Calculated properties

copper telluride CuTe [Cmcm, #63] | DFT (r2SCAN) | fraction of incident solar radiation absorbed by a flat surface: 58 % | luminous transmittance in daylight (200 nm film): 0.0 % | Ep,mid/Ep,max of the three principal plasma energies: 0.87 | reflectivity at 555 nm: 35 % | plasmonic FOM (−Re ε/Im ε) at 555 nm: 0.02 | polarization contrast in reflectance at 555 nm: 49 points
magnesium beryllium silicide MgBeSi [P63/mmc, #194] | DFT-PBEsol | average volume per atom: 15 Å^3/atom
strontium copper selenide SrCu4Se4 [R-3m, #166] | DFT (r2SCAN) | magnetic moment per atom: 0.0 Bohr magnetons per atom
USr2N3Br [P-6m2, #187] | DFT (r2SCAN) | average volume per atom: 21 Å^3/atom
dysprosium titanium oxide Dy2Ti3O9 [Pnma, #62] | DFT (r2SCAN) (remark: without LO-TO splitting) | ω_max(Γ): 1019 cm^-1
NaLa(CO3)2 [Pmc21] | DFT (r2SCAN) | average volume per atom: 13 Å^3/atom
lanthanum silver silicide LaAgSi [P-6m2, #187] | DFT (r2SCAN) | ρ: 6.39 g/cm3 | signed distance to the hull of all other phases (positive above): 41 meV atom⁻¹ | DOS at the Fermi level: 0.50 per eV per atom
Sr-Ca-Cu compound Sr2CaCu2 [R-3m, #166] | r²SCAN+rVV10 | ρ: 3.38 g/cm3 | atomisation energy per atom: 2.89 eV atom⁻¹ | DOS at the Fermi level: 0.674 per eV per atom
CdLiPS4 [I-4, #82] | r²SCAN, for one domain at 0 K | magnitude of the longitudinal piezoelectric coefficient d33 along c: 0.0 pC/N
sodium copper telluride NaCu3Te2 [R-3m, #166] | HSE06 with spin-orbit coupling | difference between the direct and fundamental band gaps (HSE06+SOC): 0.00 eV | decrease in the HSE06 bandgap on including SOC: 0.27 eV
Ag-Zn-In compound AgZnIn4 [I422, #97] | PET-OMAD, Reuss's bound at 300 K, on a structure that the potential relaxed and DFT didn't | MLIP-predicted bulk modulus (Reuss average) at 300 K: 50.2 GPa
InBaAsO [Cmc21, #36] | DFT (r2SCAN) | ρ: 5.49 g/cm3 | signed distance to the hull of all other phases (positive above): 5 meV atom⁻¹ | atomisation energy per atom: 4.10 eV atom⁻¹